DFT results

Calculations on BaO6SrZr2 (Imm2, #44) with PBEsol yield an E_f of -3.4 eV per atom.
With PBE+D3(BJ), we obtain for Bi2S3Sb2Te3 (Cm, #8) an E_f of -0.3 eV per atom.
With PBE, we obtain for Pd5PtSi3 (Amm2, #38) an E_f of -0.7 eV per atom.
With MACE-MPA-0 (machine-learned potential), we obtain for InBi (F-43m) an E_f of 0.0 eV per atom.
Calculations on YLuSi2O7 (C2) with PBEsol yield an E_f of -3.3 eV per atom.
Calculations on O8Ti3V (Cm, #8) with WC (remark: doubtful: it includes the strain energy of another functional's geometry) yield an E_f of -2.9 eV per atom.
Calculations on Au3K2 (Immm, #71) with PET-OMAD-S (machine-learned potential) yield an E_f of -0.2 eV per atom.
Calculations on Ta2W4C5N (Cm) with PET-OMat-S (machine-learned potential) yield an E_f of -0.3 eV per atom.
With r2SCAN, we obtain for Ba3O8SrZr2 (Amm2, #38) an E_f of -3.4 eV per atom.
Calculations on AgInSe2 (P4/nmm, #129) with r2SCAN (remark: doubtful: it includes the strain energy of another functional's geometry) yield an E_f of -0.4 eV per atom. In experiments on AgInSe2 (I-42d), the formation enthalpy is -241.8 kJ/mol.
With PBEsol, we obtain for C2NTa6 (P312, #149) (remark: doubtful: it includes the strain energy of another functional's geometry) an E_f of -0.8 eV per atom.
With PBEsol, we obtain for GeNa2O4Zn (C2221, #20) an E_f of -1.7 eV per atom.
With PBEsol, we obtain for BiGaInSb (R3m, #160) an E_f of 0.0 eV per atom.
Calculations on AlAs3Ga2 (P3m1, #156) with LDA (remark: doubtful: it includes the strain energy of another functional's geometry) yield an E_f of -0.4 eV per atom.
With PET-OMAD-S (machine-learned potential), we obtain for chalcopyrite AlCuS2 (I-42d, #122) an E_f of -0.8 eV per atom.
With PBE, we obtain for ordered Si0.5Ge0.5 (R3m, #160) an E_f of 0.0 eV per atom.